Calculated properties

compound & symmetry & method & result \\
\hline
orthorhombic Fe$_3$CoP$_2$ & Pmc2$_1$, No. 26 & r2SCAN meta-GGA & mean Bader charge on iron atoms 0.35 e; mean Bader charge on cobalt atoms 0.37 e; mean Bader charge on phosphorus atoms -0.70 e \\
ZnO & Pnma & r2SCAN meta-GGA & mean Bader charge on zinc atoms 1.29 e; mean Bader charge on oxygen atoms -1.29 e \\
Ba2RhPtGe & P4/nmm & r2SCAN meta-GGA & mean Bader charge on barium atoms 1.21 e; mean Bader charge on rhodium atoms -0.60 e; mean Bader charge on platinum atoms -1.49 e; mean Bader charge on germanium atoms -0.35 e \\
Y2Sc4In3C3 & C2/c & r2SCAN meta-GGA & mean Bader charge on yttrium atoms 1.74 e; mean Bader charge on scandium atoms 1.62 e; mean Bader charge on indium atoms -1.06 e; mean Bader charge on carbon atoms -2.26 e \\
MgMnP4O12 & C2/c & r2SCAN+U & mean Bader charge on magnesium atoms 1.80 e; mean Bader charge on manganese atoms 1.63 e; mean Bader charge on phosphorus atoms 3.89 e; mean Bader charge on oxygen atoms -1.58 e \\
orthorhombic CoRh$_3$ & Imm2, No. 44 & r2SCAN meta-GGA & mean Bader charge on cobalt atoms 0.45 e; mean Bader charge on rhodium atoms -0.15 e \\
tetragonal La$_2$Au$_4$Ga$_3$Sb & P-4m2, No. 115 & r2SCAN meta-GGA & mean Bader charge on lanthanum atoms 1.66 e; mean Bader charge on gold atoms -1.06 e; mean Bader charge on gallium atoms 0.30 e; mean Bader charge on antimony atoms 0.01 e \\
In3(BF4)2 & R-3m & r2SCAN meta-GGA & mean Bader charge on indium atoms 0.66 e; mean Bader charge on boron atoms 2.52 e; mean Bader charge on fluorine atoms -0.88 e \\
tetragonal HfPd$_2$Zn & P4/mmm, No. 123 & r2SCAN meta-GGA & mean Bader charge on hafnium atoms 1.76 e; mean Bader charge on palladium atoms -1.01 e; mean Bader charge on zinc atoms 0.27 e \\
BPSe4 & P222 & r2SCAN+rVV10 & mean Bader charge on boron atoms 0.83 e; mean Bader charge on phosphorus atoms 0.52 e; mean Bader charge on selenium atoms -0.34 e \\
Hf3Fe4P4 & Immm & r2SCAN meta-GGA & mean Bader charge on hafnium atoms 1.67 e; mean Bader charge on iron atoms 0.19 e; mean Bader charge on phosphorus atoms -1.44 e \\
cubic bismuth pyrotitanate (Bi$_2$Ti$_2$O$_7$) & Fd-3m, No. 227 & r2SCAN meta-GGA & mean Bader charge on bismuth atoms 2.03 e; mean Bader charge on titanium atoms 2.38 e; mean Bader charge on oxygen atoms -1.26 e \\